{"formula": "BaZrN2", "sg": "I-42d", "xc": "r2SCAN meta-GGA", "average electron effective mass [m₀]": 0.88}
{"formula": "ZnFeP2O7", "sg": "P1, No. 1", "xc": "HSE06 hybrid DFT", "computed band gap [eV]": 3.91}
{"formula": "ordered ZnSe0.8Te0.2", "sg": "I-4m2, No. 119", "case": "-1% biaxial strain in the (100) plane", "xc": "PET-OMAD-S+D3(BJ) (machine-learned potential)", "E_strained − E_unstrained [meV/atom]": 1.643, "mean biaxial stress (tension positive) [GPa]": -1.161}
{"formula": "La3YS6", "sg": "P3m1, No. 156", "xc": "DFT (PBEsol)", "computed band gap [eV]": 2.05}
{"formula": "Na2NiZnO4", "sg": "P2/m, No. 10", "xc": "DFT (PBEsol)", "softest optical mode frequency at q = 0 (negative if unstable) [cm-1]": 132.1}
{"formula": "LiGaH", "sg": "R-3m", "xc": "DFT (PBEsol)", "ΔEf [eV/atom]": -0.21}
{"formula": "Be2CdPbSe4", "sg": "I-4, No. 82", "xc": "mBEEF", "V/N [Å³/atom]": 24.0}
{"formula": "CdZn3S4", "sg": "R3m", "case": "at 0.5 GPa", "xc": "SevenNet-0 (machine-learned potential)", "V/N [Å³/atom]": 21.5}